First-principles data

[transition-state theory on ωB97M-V//r2SCAN+rVV10] amorphous HfO2 with 6.7 OH per nm², HfCl4 adsorbed on a full inhibitor layer of dichlorodimethylsilane (bound by SiMe2Cl2 + H* → SiC2H6Cl* + HCl; 3.3 per nm²), less one molecule per cell,, 1.19 nm² cell (remark: not checked against measurements; one patch of a glass that a learned potential made; with estimated vibrations): Arrhenius activation energy Ea,des for desorption of the intact molecule, T = 250 °C = 1.37 eV, log10 k_des (k_des in s⁻¹) for desorption of the intact molecule at 150 °C = 1.5, log10 k_des (k_des in s⁻¹) for desorption of the intact molecule at 250 °C = 4.6, log10 k_des (k_des in s⁻¹) for desorption of the intact molecule at 350 °C = 6.8
[transition-state theory on optB88-vdW//r2SCAN+rVV10] α-cristobalite SiO2(101) with 4.9 Cl per nm², bis(ethylbenzene)molybdenum adsorbed, 1.63 nm² cell (remark: not checked against measurements): Arrhenius activation energy Ea,des for desorption of the intact molecule, T = 250 °C = 0.77 eV, log10 k_des (k_des in s⁻¹) for desorption of the intact molecule at 150 °C = 8.8, log10 k_des (k_des in s⁻¹) for desorption of the intact molecule at 250 °C = 10.6, log10 k_des (k_des in s⁻¹) for desorption of the intact molecule at 350 °C = 11.8, log10 k_des (k_des in s⁻¹) for desorption of the intact molecule at 450 °C = 12.6